First-principles data

Calculations on Sn3S2Se (Immm, no. 71) with WC (remark: doubtful: it includes the strain energy of another functional's geometry) yield an energy of formation of -0.45 eV per atom.
Calculations on Ba2NaIn (Fm-3m) with LDA yield an energy of formation of -0.24 eV per atom.
Calculations on Al2Sn2Se3S (Fmm2) with OFR2 yield an energy of formation of -0.66 eV per atom.
With r2SCAN+rVV10, we obtain for HfNbSe2Te2 (P-3m1, no. 164) an energy of formation of -1.03 eV per atom.
With HSE06, we obtain for NbVN (P4/nmm) an energy of formation of -0.99 eV per atom.
Calculations on ordered GaP0.75Sb0.25 (Amm2, no. 38) with PET-MAD-S 1.6+D3(BJ) (machine-learned potential) yield an energy of formation of -0.37 eV per atom.
With LAK, we obtain for PdIn2 (P4/mmm, no. 123) an energy of formation of -0.39 eV per atom.
Calculations on ordered PbSe1.5S0.5 (Fmm2, no. 42) with PET-MAD-S 1.6 (machine-learned potential) yield an energy of formation of -0.40 eV per atom.
With LDA, we obtain for As2S5 (Fdd2, no. 43) an energy of formation of -0.13 eV per atom. Experimentally, As2S5 (phase not stated) has a formation enthalpy of -146 kJ/mol (298 K).
With PBEsol, we obtain for β-MoO3 (remark: doubtful) an energy of formation of -1.98 eV per atom. As measured, MoO3 (MoO3 type, Pnma) has a formation enthalpy of -745.6 kJ/mol (298 K).
With mBEEF, we obtain for Ba3SiO5 (I4/mcm, no. 140) an energy of formation of -3.20 eV per atom.
Calculations on SrSbAs (Cmcm, no. 63) with MS-B86bl (remark: doubtful: it includes the strain energy of another functional's geometry) yield an energy of formation of -0.75 eV per atom.
With r2SCAN+D4, we obtain for CdPSeTe2 (C2/m) an energy of formation of -0.22 eV per atom.
Calculations on ZrVC2 (P6_3/mmc, no. 194) with rSCAN (remark: doubtful: it includes the strain energy of another functional's geometry) yield an energy of formation of -0.69 eV per atom.
With r2SCAN, we obtain for Au2In (Cmc2_1, no. 36) an energy of formation of -0.19 eV per atom.
Calculations on Ru2NiPtO8 (Immm) with HSE06 (remark: doubtful) yield an energy of formation of -0.86 eV per atom.
Calculations on ZrPdIn2 (P4/mmm) with r2SCAN yield an energy of formation of -0.53 eV per atom.
With PBEsol, we obtain for NaCaInF6 (P3, no. 143) an energy of formation of -3.04 eV per atom.
Calculations on Ba4Tl3InSb4 (Cm, no. 8) with r2SCAN yield an energy of formation of -0.84 eV per atom.
Calculations on Ag3TaS2Te2 (C2, no. 5) with LDA (remark: doubtful: it includes the strain energy of another functional's geometry) yield an energy of formation of -0.22 eV per atom.
Calculations on Zn4S2SeTe (I-4) with r2SCAN yield an energy of formation of -0.82 eV per atom.
Calculations on MoNi3 (Pmmn, no. 59) with AM05 (remark: doubtful: it includes the strain energy of another functional's geometry) yield an energy of formation of -0.12 eV per atom.
Calculations on Ta4CuNi2 (Cmmm, no. 65) with HSE06 yield an energy of formation of -0.05 eV per atom.
Calculations on V5Ni (Cmmm, no. 65) with HSE06 yield an energy of formation of -0.05 eV per atom.